Crystal	Case	Theory	Remark	Result
bilayer of GaSe-type In2SSe (S-In-In-Se from the bottom) with its upper layer shifted 5/12 of the cell's long diagonal from AbbA AccA stacking	sites lettered from the bottom, anions in capitals, AbbA BaaB is at 1/3	r2SCAN+rVV10	not checked against measurements	total energy relative to AbbA BaaB stacking 10.18 meV per unit cell; d_int (distance between the layers' facing atomic planes) 3.169 Å; potential step ΔV (upper minus lower vacuum) 315.4 mV
bilayer of GaSe-type Ga2SeTe (Te-Ga-Ga-Se from the bottom) on GaSe-type Ga2SeTe (Se-Ga-Ga-Te from the bottom) with its upper layer shifted 5/6 of the cell's long diagonal from AbbA AccA stacking	sites lettered from the bottom, anions in capitals, AbbA BaaB is at 1/3	r2SCAN+rVV10	not checked against measurements	total energy relative to AbbA BaaB stacking 50.58 meV per unit cell; d_int (distance between the layers' facing atomic planes) 4.010 Å